formula & symmetry & functional & mean net atomic charge of K from Bader analysis [e] & mean net atomic charge of Li from Bader analysis [e] & mean net atomic charge of V from Bader analysis [e] & mean net atomic charge of Cl from Bader analysis [e] \\
\hline
KLiVCl6 & C2 & r2SCAN+U+rVV10 & 0.88 & 0.91 & 1.96 & -0.62 \\